Calculated properties

Ba2ZnSi in R3m
functional: PET-OMAD-S (machine-learned potential)
remark: without LO-TO splitting
top zone-centre optical mode: 282 cm-1

monoclinic AlVO4 in No. 12
functional: SevenNet-l3i5 (machine-learned potential)
remark: without LO-TO splitting
top zone-centre optical mode: 966 cm-1

cubic Ca3AlN in No. 221
functional: SevenNet-l3i5 (machine-learned potential)
remark: without LO-TO splitting
top zone-centre optical mode: 340 cm-1

trigonal RbLiZrF6 in No. 149
functional: DFT-r2SCAN
remark: without LO-TO splitting
top zone-centre optical mode: 576 cm-1